compound & space group & case & method & remark & adsorption energy of N by RPBE [eV] \\
\hline
Sm2HfN3 & No. 11 & - & RPBE & +0.45 eV on another face & 0.09 \\
Sc2Co2NiSi & No. 63 & (011) slab & RPBE & - & -1.21 \\
Sc2Ni2In & I41/amd & (001) surface & RPBE & - & -0.93 \\
Hf5TiC6 & No. 164 & (01-14) slab & RPBE & - & -0.18 \\
Sc2Co3Ga & No. 164 & (10-12) slab & RPBE & - & -1.56 \\
TmZrGa4 & No. 12 & - & RPBE & −1.17 eV and −0.80 eV on other faces & -1.04 \\
Sc4Rh3Sn & R-3m & (0001) surface & RPBE & - & -1.62 \\
Li8Sr & No. 139 & (110) slab & RPBE & - & -1.39 \\
ZrNiAl-type ScRuSi & - & (11-21) slab & RPBE & - & -1.10 \\
CrNb5AsTe7 & No. 6 & (10-1) slab, slab: large & RPBE & - & -0.53 \\
Mo6Se7 & R3 & (10-11) surface & RPBE & - & -0.94 \\
Hf2Ru5Ga2 & No. 156 & (11-20) slab & RPBE & - & -0.86 \\
Eu4MgC3P2 & No. 5 & (001) slab & RPBE & - & -0.25 \\